Calculated properties

TiAuF6 (space group Fm-3m), on the lattice of HfAuF6 by DFT-r2SCAN → density of states within about 0.2 eV of the Fermi energy 0.740 states/eV per atom
tetragonal VAu₅Ag₂ (space group I4/mmm, #139) by DFT-PBEsol → density of states within about 0.2 eV of the Fermi energy 0.697 states/eV per atom, spin polarization P close to the Fermi level 51.41 %, largest atomic spin magnetic moment 2.241 μB